Simulation summary

Compound  Space group  Case  Functional  Remark  Result
SrVCoP2  I-4m2  -  WC  -  density of states within about 0.2 eV of the Fermi level 0.826 states/eV per atom; spin polarisation near the Fermi level 28.11 %; largest spin moment on one atom 0.578 μB
Mg2BeCd3Te6  P3m1  Te_{Be}× defect, supercell size: 48 atoms, reference: pure elements  SCAN+rVV10  doubtful: it includes the strain energy of another functional's geometry  formation energy 1.30 eV